According to PBEsol on rescaled r2SCAN geometries, interstitial H paired with Zn substituting for Cu in Cu (Fm-3m) (108-site supercell, pair separation 2.03 Å, 4 common host neighbors, H coordinated by 5 Cu) (remark: not checked against measurements) has a pair binding energy (positive when binding is favorable) of -0.136 eV. According to PBEsol on rescaled r2SCAN geometries, the B-N pair (interstitial B and interstitial N) in Ru (P63/mmc) (96-site supercell, 3.53 Å apart, sharing 1 host neighbour, B beside 6 Ru, N beside 6 Ru) (remark: not checked against measurements; may not be converged with the cell's size) has a pair binding energy (positive when binding is favorable) of -0.086 eV. According to HSE06+rVV10 on r2SCAN+rVV10 geometries, single Sn adatom on suspended monolayer 1H (trigonal prismatic) MoS2 with one Mo site occupied by Re (remark: the same calculation in r2SCAN+rVV10 missed its lab check; a lower state that displaces an atom of the sheet isn't counted) has a binding strength at the deepest site, measured from the isolated atom (positive if bound) of 1.20 eV and a lowest-energy-site energy with respect to an adatom on the pristine monolayer of -0.04 eV. According to PBEsol on rescaled r2SCAN geometries, the complex of substitutional Cu_Al with off-centre F_Al in Al (Fm-3m) (108-site cell, d_pair = 2.40 Å, site-to-site distance 2.82 Å, no host neighbors in common, CN(F–Al) = 2) (remark: the same calculation in r2SCAN missed its lab check on indium's pairs in Cu and Ag; may include binding to the vacancy beside F; may not be converged with the k-mesh) has a pair binding energy (positive when binding is favorable) of 0.053 eV. At the rev-vdW-DF2 on r2SCAN+rVV10 geometries level, one Si guest atom on free-standing monolayer h-BN containing a four-atom pore (one N site and its three neighbours) with 6 rim O substituents (remark: barely checked against measurements) shows an energy released on binding the free atom at its most stable site of 0.83 eV and a change in adsorption energy from the pristine sheet to the deepest site, negative if more strongly bound of -0.06 eV. At the RPBE-D3(0) on r2SCAN+rVV10 geometries level, one S atom on free-standing monolayer h-BN with a single B vacancy whose 3 rim atoms are replaced by O (remark: barely checked against measurements) shows an energy released on binding the free atom at its most stable site of 0.74 eV and a change in adsorption energy from the pristine sheet to the deepest site, negative if more strongly bound of -0.02 eV. According to r2SCAN+rVV10, single Re atom on S-deficient freestanding monolayer 1T-TiS2, one S atom removed from the top surface (remark: this method missed its lab check) has a binding strength at the deepest site, measured from the isolated atom (positive if bound) of 5.45 eV, a penetration transition-state energy vs. free atom of -3.80 eV, an adsorption energy at the most stable site relative to bulk Re, negative if more stable than the bulk of 2.51 eV, an energy relative to bulk Re at the transition state for passing through of 4.17 eV, a lowest-energy-site energy with respect to an adatom on the pristine monolayer of -0.59 eV and a transition-state energy for passing through the sheet, relative to an adatom on the pristine sheet of 1.07 eV. According to RPBE on r2SCAN+rVV10 geometries, single Ca atom on unsupported 1H-phase WS2 monolayer with a pore left by removing one W and its full shell of six S (remark: the same calculation in r2SCAN+rVV10 missed its lab check; the empty opening is metastable) has a binding strength at the deepest site, measured from the isolated atom (positive if bound) of 4.78 eV, a penetration transition-state energy vs. free atom of -4.06 eV, a lowest-energy-site energy with respect to an adatom on the pristine monolayer of -4.53 eV and a transition-state energy for passing through the sheet, relative to an adatom on the pristine sheet of -3.81 eV. According to HSE06+rVV10 on r2SCAN+rVV10 geometries, one Sr adatom on free-standing graphene with an alternating N,O rim-substituted divacancy (4 substituted sites) (remark: the same calculation in r2SCAN+rVV10 missed its lab check) has a binding strength at the deepest site, measured from the isolated atom (positive if bound) of 3.78 eV, a penetration transition-state energy vs. free atom of -1.69 eV, a lowest-energy-site energy with respect to an adatom on the pristine monolayer of -2.77 eV and a transition-state energy for passing through the sheet, relative to an adatom on the pristine sheet of -0.67 eV. At the HSE06+rVV10 on r2SCAN+rVV10 geometries level, single Pb atom on freestanding 1H-phase MoTe2 monolayer with two Te vacancies on opposite faces at nearest sites (remark: the same calculation in r2SCAN+rVV10 missed its lab check) shows a binding strength at the deepest site, measured from the isolated atom (positive if bound) of 3.47 eV, a penetration transition-state energy vs. free atom of -2.62 eV, a lowest-energy-site energy with respect to an adatom on the pristine monolayer of -2.28 eV and a transition-state energy for passing through the sheet, relative to an adatom on the pristine sheet of -1.43 eV. According to PBEsol on rescaled r2SCAN geometries, interstitial O paired with Ta substituting for Mo in Mo (Im-3m) (supercell with 108 lattice sites) (remark: not checked against measurements) has an E_bind for the most energetically favourable geometry found (positive if bound) of 0.277 eV. At the rev-vdW-DF2 on r2SCAN+rVV10 geometries level, one Y atom on free-standing graphene with a six-atom hole (one ring) whose 6 rim atoms each carry one F (remark: the same calculation in r2SCAN+rVV10 missed its lab check; a lower state that displaces an atom of the sheet isn't counted) shows a binding strength at the deepest site, measured from the isolated atom (positive if bound) of 2.27 eV and a lowest-energy-site energy with respect to an adatom on the pristine monolayer of -0.57 eV.